According to ωB97M-V//r2SCAN+rVV10, C2H6 adsorbed on bare Cu2O(111) (coverage 0.81 per nm², intact) has an adsorption energy, defined as E(adsorbate/surface) − E(surface) − E(free adsorbate) of -0.57 eV.

According to r2SCAN+rVV10//rev-vdW-DF2, RuOF on the (0001) surface of ruthenium precovered with 3.9 oxygen atoms per nm² (1.02 nm² cell) (remark: the same calculation in rev-vdW-DF2 missed its lab check on clean surfaces; may be bound too weakly, as this method favours another spin) has an energy of adsorption (negative = exothermic) of -4.51 eV and a change in adsorption energy relative to the clean surface (positive = weaker binding) of 0.78 eV.

According to vdW-DF2, 2,2,6,6-tetramethyl-3,5-heptanedione (enol) adsorbed on bare Mo(110) (coverage 0.65 per nm², intact) (remark: the same calculation in r2SCAN+rVV10 missed its lab check) has an adsorption energy, defined as E(adsorbate/surface) − E(surface) − E(free adsorbate) of -1.38 eV.

According to RPBE-D3//r2SCAN+rVV10, tricarbonyl(1,3-cyclohexadiene)ruthenium adsorbed on amorphous Si3N4 with 4.3 NH2 and 4.3 NH per nm² (coverage 0.86 per nm², intact) (remark: not checked against measurements; one small patch, and a learned potential made the glass; the surface is metastable, as it has a lower form) has an adsorption energy, defined as E(adsorbate/surface) − E(surface) − E(free adsorbate) of -0.81 eV.

At the RPBE-D3//r2SCAN+rVV10 level, AlMe2Cl adsorbed on bare MgO(100) (coverage 0.71 per nm², intact) (remark: not checked against measurements; counts from the monomer, though the vapour can be largely dimers) shows an adsorption energy, defined as E(adsorbate/surface) − E(surface) − E(free adsorbate) of -2.20 eV.

At the ωB97M-V//r2SCAN+rVV10 level, SiBr4 on mono-H-terminated Si(100)-(2×1), both dimer atoms carrying one H each (coverage 0.85 per nm², intact) (remark: not checked against measurements) shows an adsorption energy, defined as E(adsorbate/surface) − E(surface) − E(free adsorbate) of -0.47 eV.

At the rev-vdW-DF2//r2SCAN+rVV10 level, RuO4 adsorbed on the hydroxylated anatase TiO2 (001) surface (4.7 terminal OH nm⁻²) (coverage 0.78 per nm², intact) (remark: not checked against measurements; the real surface's reconstruction is left out) shows an adsorption energy, defined as E(adsorbate/surface) − E(surface) − E(free adsorbate) of -0.38 eV.

At the optB88-vdW//rev-vdW-DF2 level, cyclo[C(CH2CH3)(SiH3)CHCHCHCH] on Ni-terminated δ-Ni2Si(100) (axes b < a < c) (remark: the same calculation in rev-vdW-DF2 missed its lab check) shows an energy of adsorption (negative = exothermic) of -2.87 eV and an E_f [CH4(g)/SiH4(g)/H2(g) reference] of 4.31 eV.

According to optB88-vdW//rev-vdW-DF2, AlH2(iPr-amd) adsorbed on Al/Ni-terminated NiAl(110) (iPr-amd: N,N'-diisopropylacetamidinate) (remark: the same calculation in rev-vdW-DF2 missed its lab check) has an energy of adsorption (negative = exothermic) of -2.25 eV and a ΔE_form (ref. Al(s), CH4(g), NH3(g), H2(g)) of 3.69 eV.

At the HSE06-D3//r2SCAN+rVV10 level, Si2H6 adsorbed on bare Si0.5Ge0.5(100), with buckled dimers (p(2×2)) (coverage 0.82 per nm², intact) (remark: the same calculation in r2SCAN+rVV10 missed its lab check; one random arrangement of the alloy; at best metastable, as a reacted form is lower in r2SCAN+rVV10) shows an adsorption energy, defined as E(adsorbate/surface) − E(surface) − E(free adsorbate) of -0.82 eV.

According to rev-vdW-DF2//r2SCAN+rVV10, HNMe2 adsorbed on fluorinated β-Ga2O3(010), with 2.9 terminal F and 8.7 bridging F per nm² (coverage 0.73 per nm², intact) (remark: not checked against measurements; the surface is metastable, as it has a lower form) has an adsorption energy, defined as E(adsorbate/surface) − E(surface) − E(free adsorbate) of -2.09 eV.

According to HSE06-D3//r2SCAN+rVV10, BF3 adsorbed on the hydroxylated (0001) surface of α-Al2O3, with 15.3 bridging OH groups per nm² (coverage 0.73 per nm², intact) (remark: not checked against measurements) has an adsorption energy, defined as E(adsorbate/surface) − E(surface) − E(free adsorbate) of -1.48 eV.

At the rev-vdW-DF2//r2SCAN+rVV10 level, pyridine adsorbed on bare In0.5Ga0.5As(110) (coverage 0.69 per nm², intact) (remark: the same calculation in r2SCAN+rVV10 missed its lab check; the alloy is an ordered stand-in) shows an adsorption energy, defined as E(adsorbate/surface) − E(surface) − E(free adsorbate) of -1.11 eV.

According to vdW-DF2, Si2Cl6 on TiN(111) terminated by a complete O layer in the following N positions, with H on one third of the O (coverage 1.08 per nm², intact) (remark: not checked against measurements; an idealized termination) has an adsorption energy, defined as E(adsorbate/surface) − E(surface) − E(free adsorbate) of -0.65 eV.

At the optB88-vdW//rev-vdW-DF2 level, SiCl3F adsorbed on the (10-12) facet of NbSi2 with Si as the terminating layer (remark: the same calculation in rev-vdW-DF2 missed its lab check) shows an energy of adsorption (negative = exothermic) of -0.50 eV and a formation energy relative to HF(g), SiH4(g), HCl(g) and H2(g) of -4.26 eV.

According to r2SCAN+rVV10//rev-vdW-DF2, Al(N(CH3)2)F2 adsorbed on Al-terminated Al3Ta(110) (remark: the same calculation in rev-vdW-DF2 missed its lab check) has an energy of adsorption (negative = exothermic) of -3.03 eV and a formation energy with Al(s), CH4(g), NH3(g), HF(g) and H2(g) as reference species of -3.82 eV.

At the r2SCAN+rVV10 level, CF adsorbed on hydroxylated monoclinic HfO2(-111), with 2.3 terminal OH and 2.3 bridging OH per nm² (coverage 0.76 per nm², intact) (remark: not checked against measurements; at best metastable, as a reacted form is lower in r2SCAN+rVV10) shows an adsorption energy, defined as E(adsorbate/surface) − E(surface) − E(free adsorbate) of -2.43 eV.

At the optB88-vdW//rev-vdW-DF2 level, adsorbed SiH3CH3 on Si-terminated C54-TiSi2(111) (remark: the same calculation in rev-vdW-DF2 missed its lab check) shows an energy of adsorption (negative = exothermic) of -0.43 eV and an E_f [CH4(g)/SiH4(g)/H2(g) reference] of -0.18 eV.

According to vdW-DF2, W(CO)6 adsorbed on clean cubic TaN(100) (distorted) (coverage 0.65 per nm², intact) (remark: the same calculation in r2SCAN+rVV10 missed its lab check; the clean slab has a lower form in this method; may include a relaxation of the slab itself; the thin slab distorts; the surface is metastable, as it has a lower form) has an adsorption energy, defined as E(adsorbate/surface) − E(surface) − E(free adsorbate) of -1.44 eV.

At the ωB97M-V//r2SCAN+rVV10 level, Sn(iPr)(NMe2)3 adsorbed on α-cristobalite SiO2(101) with 4.9 single silanols per nm² (coverage 0.61 per nm², intact) (remark: the same calculation in r2SCAN+rVV10 missed its lab check; at best metastable, as a reacted form is lower in r2SCAN+rVV10) shows an adsorption energy, defined as E(adsorbate/surface) − E(surface) − E(free adsorbate) of -1.06 eV.

At the ωB97M-V//r2SCAN+rVV10 level, adsorbed ClF3 on hydroxylated hexagonal-phase La2O3(0001) with a hydroxyl density of 10.0 OH nm⁻² (coverage 0.83 per nm², intact) (remark: not checked against measurements; one of several forms of this termination; the surface is metastable, as it has a lower form; at best metastable, as a reacted form is lower in r2SCAN+rVV10) shows an adsorption energy, defined as E(adsorbate/surface) − E(surface) − E(free adsorbate) of -1.49 eV.

According to RPBE//rev-vdW-DF2, Cl adatom on the Ir(111) surface with an initial CO areal density of 5.8 nm⁻² (1.03 nm² cell) (remark: the same calculation in rev-vdW-DF2 missed its lab check on clean surfaces) has an energy of adsorption (negative = exothermic) of -2.34 eV and a change in adsorption energy relative to the clean surface (positive = weaker binding) of 0.23 eV.

According to r2SCAN+rVV10 in VASP, TiCl4 adsorbed on bare 4H-SiC(11-20) (coverage 0.93 per nm², intact) (remark: this method missed its lab check) has an adsorption energy, defined as E(adsorbate/surface) − E(surface) − E(free adsorbate) of -3.06 eV.

According to ωB97M-V//r2SCAN+rVV10, ZrCp(NMe2)3 adsorbed on bare Ge(100), with buckled dimers (p(2×2)) (coverage 0.78 per nm², intact) (remark: the same calculation in r2SCAN+rVV10 missed its lab check) has an adsorption energy, defined as E(adsorbate/surface) − E(surface) − E(free adsorbate) of -2.33 eV.

According to rev-vdW-DF2//r2SCAN+rVV10, SiBr4 on a free-standing MoS2 monolayer (coverage 0.72 per nm², intact) (remark: not checked against measurements) has an adsorption energy, defined as E(adsorbate/surface) − E(surface) − E(free adsorbate) of -0.44 eV.

At the rev-vdW-DF2 level, HF adsorbed on Rh(111) precovered with 6.0 N per nm² (1.01 nm² cell) (remark: this method missed its lab check on clean surfaces; the layer rearranges into a lower form than its reference) shows an energy of adsorption (negative = exothermic) of -0.22 eV and a change in adsorption energy relative to the clean surface (positive = weaker binding) of -0.03 eV.

According to r2SCAN+rVV10, enol-Hacac/Cu(111) (clean surface) (coverage 1.14 per nm², intact) (remark: this method missed its lab check) has an adsorption energy, defined as E(adsorbate/surface) − E(surface) − E(free adsorbate) of -0.81 eV.

According to optB88-vdW//rev-vdW-DF2, SiF3I adsorbed on the (110) facet of Mo3Si with Si as the terminating layer (remark: the same calculation in rev-vdW-DF2 missed its lab check) has an energy of adsorption (negative = exothermic) of -0.55 eV and a formation energy relative to HF(g), SiH4(g), HI(g) and H2(g) of -5.15 eV.